Simulation summary

| formula | system | functional | remark | result |
|---|---|---|---|---|
| CH3C(CH2)CH2* → TMM* + H* on the Ru(0001) surface | tmm: trimethylenemethane | harmonic transition-state theory on rev-vdW-DF2 | this method missed its lab check on barriers | lg(k_fwd/s⁻¹) at 200 °C 9.9; lg(k_fwd/s⁻¹) at 300 °C 10.5; lg(k_fwd/s⁻¹) at 400 °C 11.0; log10 kb (s⁻¹ per site, unit coverages) at 300 °C 6.3 |
| gas-phase reaction Si(NEt2)4 → Si(NHEt)(NEt2)3 + C2H4 | - | PBE0-D3(BJ) | not checked against measurements | reaction enthalpy at 298 K 82.6 kJ mol⁻¹; ΔS of reaction at T = 298 K and p = 1 bar 194 J/(mol K) |
| amorphous In-Ga oxide (In:Ga = 1:1) | H atom (of a hydroxyl; nearest O at 0.980 and 1.88 Å; its O has Ga at 2.06 Å (which has 5 O), In at 2.25 Å (5 O)) at interstitial H (charge -1; as a hydroxyl; nearest metals Ga at 2.5 Å, In at 2.6 Å, Ga at 2.8 Å, In at 3.2 Å and In at 3.3 Å) | LAK on r2SCAN geometries | such values missed their lab check, which had only other elements; a learned potential made the glass; metals trap two of the electrons, and in HSE06 such forms are almost never as stable as charge +1 | ²H quadrupole coupling constant C_Q 0.249 MHz; EFG asymmetry parameter η 0.04 |
| OH/NH-terminated β-Si3N4(0001) (6.0 OH/nm², 6.0 NH/nm²) | etch step (*N)2(*NH)Si(OH) + HF(g) → (*N)(*NH)SiF(OH) + *NH (HF breaking the Si-N back bond (to *N)), cell area 1.50 nm² | HSE06-D3(BJ)//r2SCAN+rVV10 with a ωB97M-V cluster correction | r2SCAN+rVV10 missed its lab check on barriers; the surface is metastable, as it has a lower form | Ea (from the adsorbed state) 1.28 eV; ΔETS vs. isolated reactants 0.82 eV; Ea,rev 0.83 eV |
| Kr–Cd pair (neutral atoms, isolated) | lowest state found, head-on (180° c.m. scattering), c.m. energies | scalar-relativistic ωB97M-V | not checked against measurements | classical turning point at 1 eV 2.556 Å; classical turning point at 3 eV 2.179 Å; classical turning point at 10 eV 1.798 Å; classical turning point at 30 eV 1.483 Å; classical turning point at 100 eV 1.167 Å; classical turning point at 300 eV 0.918 Å |
| SiO2 (amorphous, densified) | one N2 molecule, saddle point at a single cell's diffusion bottleneck, in an Si7O7 ring, centered 1.85 Å from the closest atom of the guest-free glass, closest contact d(N–O) = 2.38 Å | r2SCAN+rVV10 | the glass is a bond-switching model | QTAIM charge of the molecule -0.05 e; guest molecule bond length 1.111 Å; maximum displacement d_max of any glass atom 0.57 Å; strain energy E_strain of the host glass 1.19 eV |
| Ca–Pt pair (neutral atoms, isolated) | lowest electronic state found, relative to the separated-atom limit | scalar-relativistic LDA | not checked against measurements; lacks spin-orbit coupling, which matters here | E_int at R = 1.6 Å 2.752 eV; E_int at R = 1.8 Å -2.766 eV; E_int at R = 2 Å -4.778 eV |
| interstitial O near the interface of amorphous HfO2 on amorphous SiO2 | 1.8 Å into the amorphous HfO2 from interface 2, bonded to 4 Hf at charge +2, bonded to 2 Hf + 1 Si at charge -2 | DFT-r2SCAN | one site in one model; a metastable level in HSE06; includes a wider rearrangement of the stack; the defect moves or rebonds away from this site; not converged with the cell's size; the same calculation in HSE06 missed its lab check | (+2/+1) charge transition level above the a-HfO2 VBM 0.69 eV; (+1/0) charge transition level above the a-HfO2 VBM 0.28 eV; (0/-1) charge transition level above the a-HfO2 VBM 1.11 eV |